Simulation summary

According to DFT (r2SCAN), magnesium aluminate (MgAl2O4) (R3m, #160) has a shear modulus of elasticity of 114 GPa and a modulus of elasticity of 287 GPa. Experimentally, MgAl2O4 (Fd-3m) has a Young's modulus of 260 GPa (ceramic). Experimentally, MgAl2O4 (spinel, Fd-3m) has a shear modulus of 108.5 GPa (298 K, isotropic average).

At the r2SCAN+rVV10 level, Cs2TlScBr6 (Fm-3m, #225) shows a shear modulus of elasticity of 7 GPa and a modulus of elasticity of 19 GPa.

According to DFT (r2SCAN), VFe2Be (Fm-3m, #225) has a shear modulus of elasticity of 117.1 GPa and a modulus of elasticity of 298 GPa.

At the DFT (r2SCAN) level, beta-dichromium nitride (P-31m, #162) (non-spin-polarized) shows a shear modulus of elasticity of 150 GPa and a modulus of elasticity of 387 GPa. In experiments on Cr2N (hexagonal, P-31m), the Young's modulus is 313.8 GPa.

At the DFT-PBE level, YNi5 (F-43m, #216) shows a shear modulus of elasticity of 54 GPa and a modulus of elasticity of 144 GPa.

At the r2SCAN+rVV10 level, Bi2ScO4Cl (P4/mmm, #123) shows a shear modulus of elasticity of 47 GPa and a modulus of elasticity of 120 GPa.

According to DFT (r2SCAN), chernovite (yttrium arsenate) has a shear modulus of elasticity of 60 GPa and a modulus of elasticity of 156 GPa.

At the DFT (r2SCAN) level, GdTa4C5 (I4/m, #87) shows a shear modulus of elasticity of 196 GPa and a modulus of elasticity of 477 GPa.